First-principles data

| Compound | Symmetry | System | Functional | Remark | Typical Pt–Pt NN distance [Å] | Typical nearest-neighbor distance from Pt to Si [Å] | Typical Si–Si NN distance [Å] |
|---|---|---|---|---|---|---|---|
| platinum silicide | No. 62 | antisite disorder, long-range order parameter S = 0.76, with 1 fully ordered and 0 fully disordered | PBEsol | the perfect host distorts too; the lattice partly rebuilt itself on relaxing; a cell changed shape, which a film might not allow | 2.80 | 2.39 | 2.69 |